First-principles data

## LaYGeI₂, 2D sheet, -1.5% in-plane biaxial strain
PW91+SOC results
remark: doubtful
E_vac − E_CBM: 4.57 eV

## MoSe₂, 2D sheet, in the MoS₂ lattice
LDA results
E_vac − E_CBM: 4.04 eV

## CdCl2, sheet
PBEsol results
E_vac − E_CBM: 3.94 eV

## InS, 2D sheet, +1.6% in-plane biaxial strain
PBE+D3 results
E_vac − E_CBM: 4.60 eV

## Bi₂Te₃, 2D sheet, +2.25% in-plane biaxial strain
PBE results
E_vac − E_CBM: 4.80 eV

## Sn₃Se₅S, 2D sheet, -1% in-plane biaxial strain
HSE06 results
remark: doubtful: the step to a band edge, which was taken from another method's bands, may not hold here
E_vac − E_CBM: 5.08 eV

## InCl, 2D sheet, in the InBr lattice
PBE results
E_vac − E_CBM: 2.62 eV

## ordered Sn₀.₂₅Ge₀.₇₅Se, 2D sheet, -0.8% in-plane biaxial strain
rSCAN results
remark: doubtful: it relaxed to a cell whose proportions differ from the given one's by over 8%
E_vac − E_CBM: 3.39 eV

## SnPt₂SSe₅, 2D sheet, uniaxial strain of -0.5% in the sheet plane, transverse to the shortest primitive vector
PBE results
remark: doubtful: the k-points may have missed a band edge, or a crossing of bands
E_vac − E_CBM: 4.58 eV

## GeSb₂SeTe₃, 2D sheet, +2% in-plane biaxial strain
PBEsol results
remark: doubtful
E_vac − E_CBM: 4.25 eV

## InSe, 2D sheet
r2SCAN results
E_vac − E_CBM: 4.27 eV

## Sn₃S₅Se, 2D sheet
optB86b-vdW results
remark: doubtful
E_vac − E_CBM: 5.35 eV

## TiS₃, 2D sheet
r2SCAN results
E_vac − E_CBM: 5.05 eV

## In₂Ga₄Se₃S₃, 2D sheet, uniaxial strain ε_xx = +6%, x ∥ shortest lattice vector
PBE results
remark: doubtful
E_vac − E_CBM: 4.37 eV

## TlGaS₂, 2D sheet, +2% in-plane biaxial strain
LDA results
remark: doubtful
E_vac − E_CBM: 5.66 eV

## WSSe, 2D sheet
HSEsol results
remark: doubtful
E_vac − E_CBM: 3.87 eV

## In3GaS4, sheet, on the lattice of In3GaSe4
PBEsol results
remark: doubtful
E_vac − E_CBM: 4.99 eV

## CdSn₃O₄, 2D sheet, uniaxial strain of +2% in the sheet plane, transverse to the shortest primitive vector
PBEsol results
remark: doubtful
E_vac − E_CBM: 2.73 eV

## TlGaSSe, sheet
HSEsol results
remark: doubtful
E_vac − E_CBM: 4.72 eV

## BN, 2D sheet
MS2 results
E_vac − E_CBM: 0.97 eV

## In₃Al₂GaSe₆, 2D sheet
LDA results
remark: doubtful
E_vac − E_CBM: 4.62 eV

## InB₂N₃, 2D sheet
PBE results
E_vac − E_CBM: 2.03 eV

## GaN, sheet
PBE0@PBE results
E_vac − E_CBM: 2.42 eV

## GaSe, 2D sheet, in the GaTe lattice
PBEsol results
E_vac − E_CBM: 5.32 eV

## ZrAsBr, sheet, +2.4% uniaxial strain in its plane, at right angles to a shortest lattice vector, other dimensions held
LDA results
remark: doubtful
E_vac − E_CBM: 3.77 eV

## GeSb₂S₄, 2D sheet
LDA results
remark: doubtful
E_vac − E_CBM: 5.96 eV

## Hf₂SnS₃Se₃, 2D sheet, +1.5% in-plane biaxial strain
r2SCAN results
E_vac − E_CBM: 5.54 eV

## PTeAsSe2, sheet, +1.5% uniaxial strain in its plane, at right angles to a shortest lattice vector
revPBE+D3(BJ) results
remark: doubtful
E_vac − E_CBM: 4.53 eV

## Ga2SeS, sheet
PBE results
remark: doubtful
E_vac − E_CBM: 4.13 eV

## PbCdBr₄, 2D sheet
HSE06 results
E_vac − E_CBM: 3.31 eV

## SnSSe, sheet
MS2 results
E_vac − E_CBM: 5.04 eV

## Sb₂Te₃, 2D sheet, +1.5% in-plane biaxial strain
PBEsol results
E_vac − E_CBM: 4.53 eV